Calculated properties

| compound | case | functional | remark | result |
|---|---|---|---|---|
| otherwise H-covered (11-20) surface of 4H-SiC | reaction SiH3* → SiH2* + H* (decomposition of an adsorbed fragment; the group's H moves to a surface C atom that is bonded to its site) at two bonded surface atoms (Si-SiH3 and bare C), 1.07 nm² cell | ωB97M-V//r2SCAN+rVV10 with a CCSD(T) cluster correction | not checked against measurements | reaction energy (ΔE_rxn) -0.66 eV |
| dissociation step *Rh(C2H4)(PF3)2 → *Rh(PF3)2 + *C2H4 on the (110) facet of RhAl terminated by both Al and Rh | - | r2SCAN+rVV10//rev-vdW-DF2 | this method puts whole depositions too far uphill | reaction energy for separately adsorbed reactants and products -0.62 eV |
| fragmentation of surface-bound CCCCC into surface-bound CCCC and a carbon adatom on the silicon-terminated (011) face of MnP-type RhSi (axes chosen so that b < a < c) | - | rev-vdW-DF2 | not checked against measurements | reaction energy for separately adsorbed reactants and products 0.89 eV |
| surface reaction SiH3CH3_ads → CH3_ads + SiH3_ads on NiSi2(111), Si termination | - | optB88-vdW//rev-vdW-DF2 | not checked against measurements | reaction energy for separately adsorbed reactants and products -0.84 eV |
| the reaction CH3CCHCCH3* → CH3CCHCCH2* + H* on Al/Ni-terminated NiAl(110) | - | rev-vdW-DF2 | not checked against measurements | reaction energy for separately adsorbed reactants and products -0.12 eV |
| W(110) whose terrace holds 3.5 F atoms per nm² | etch step *WO + *F → WOF(g) (the W is an adatom, and takes F from the terrace), 1.13 nm² cell | RPBE//r2SCAN+rVV10 | not checked against measurements | energy change of the surface reaction up to the adsorbed products, without desorption -0.91 eV |
| reaction tmeda* → CH3N(CH3)CH2CHN(CH3)CH3* + H* on Ni(111) | tmeda: tetramethylethylenediamine | optB88-vdW//rev-vdW-DF2 | not checked against measurements | reaction energy for separately adsorbed reactants and products -0.15 eV |
| the reaction CHCHCHC* → CCHCHC* + H* on Ru(10-11) | - | rev-vdW-DF2 | not checked against measurements | reaction energy for separately adsorbed reactants and products -0.44 eV |